DFT results

Compound, Symmetry, Case, Method, Result
Au4CaSc, -, "thin (110)-oriented layer, about 10 Å thick, with Cu for the outermost Au", HSE06 hybrid DFT, DOS within ~0.2 eV of EF 0.480 states/eV per atom
BiGaO3, P21/c, "(001) surface, 7.5 Å film", SevenNet-0 (machine-learned potential), surface energy σ 0.34 J m-2
monoclinic AuBaSbSe3(010) surface, "P21/m, no. 11", 4.1 Å film, r2SCAN meta-GGA, nearest-neighbor distance averaged over all atoms 2.611 Å; distance between the top and bottom atomic planes of the slab 3.547 Å; shortest nearest-neighbor distance 2.452 Å
orthorhombic Rh3Ta2, "Fdd2, no. 43", -, DFT (PBEsol), formation energy per atom -0.48 eV per atom
tetragonal Al4PdSi(110) surface, "I41/amd, no. 141", 10.5 Å film, r2SCAN meta-GGA, surface energy σ 1.15 J m-2
tetragonal Ag5ScY4(110) surface, "P4/mmm, no. 123", 9.9 Å film, HSEsol, theoretical electronic band gap 0.00 eV
trigonal ordered Hf0.5Ti1.5BiP(11-20) surface, "P3m1, no. 156", 7.3 Å film, HSE06 hybrid DFT, theoretical electronic band gap 0.00 eV
tetragonal Ge2Hf3, "P4/mbm, no. 127", -, BEEF-vdW, DOS within ~0.4 eV of EF 0.665 states/eV per atom
Ni6GaAl5, Cmmm, "neutral Al vacancy (site 3 of 3), 36-atom cell", DFT (PBEsol), DOS within ~0.4 eV of EF 0.502 states/eV per atom
orthorhombic CuIr2La2(100) surface, "Immm, no. 71", 6.4 Å film, BEEF-vdW, workfunction 3.21 eV
cubic F6KMnRb, "F-43m, no. 216", -, DFT (PBEsol), average volume per atom 16.1 Å3/atom
tetragonal H3NaO3Zn(110) surface, "P42bc, no. 106", 7.6 Å film, r2SCAN meta-GGA, CBM depth below vacuum 2.73 eV
tetragonal InScSr, "P4/nmm, no. 129", -, r2SCAN meta-GGA, formation energy per atom -0.45 eV per atom
TaW2MoGe8, Pm, "neutral Ge vacancy (site 2 of 8), 24-atom cell", AM05, DOS within ~0.4 eV of EF 0.391 states/eV per atom
tetragonal Ag3Al4InLa2, "P-4m2, no. 115", "Au_Ag (5-fold site), 1 in 12", OFR2, DOS within ~0.4 eV of EF 0.453 states/eV per atom
AlB4N5, Imm2, -, HSE06 hybrid DFT, unit-cell parameter a 2.644 Å; b lattice parameter 13.35 Å; lattice constant c 3.754 Å